Computed values

Ca-doped layered hexagonal ZnO (25% of cation sites, layers held flat) (+2% biaxial strain relative to the wurtzite phase's (0001) plane, one Zn$_{36}$Ca$_{12}$O$_{48}$ SQS cell) was studied in HSE06 on r2SCAN+rVV10 geometries (remark: not checked against measurements), where its energy relative to the wurtzite film equals 121.7 meV per formula unit.